Simulation summary

Task: estimate the r²SCAN result for Rb₂AgHg (space group P2₁/m, monoclinic).
Answer: Vzz at the Ag nucleus -3.46 ×10²¹ V/m² and EFG asymmetry parameter η at the Ag site 0.70

Q: What does r²SCAN give for MgMnNi₄ (space group F-43m, cubic)?
A: The Vzz at the Mg nucleus is 0.00 ×10²¹ V/m², the Vzz at the Mn nucleus is 0.00 ×10²¹ V/m², the Vzz at the Ni nucleus is -1.22 ×10²¹ V/m², the EFG asymmetry parameter η at the Ni site is 0.00, the size of the Ni NMR quadrupolar coupling CQ is 4.79 MHz and the highest-frequency Ni NQR line is 2.40 MHz.